Calculations on NiAl (CsCl prototype), Σ3 (112)[1-10] symmetric tilt grain boundary, Zn on Al site (most stable site, one solute atom per 0.80 nm²) with DFT-r2SCAN yield a shortest Zn-Ni distance from the solute of 2.46 Å, a shortest Zn-Al distance from the solute of 2.54 Å, a Bader charge of the Zn solute of -0.02 e and a Voronoi volume of the Zn solute of 12.2 Å³.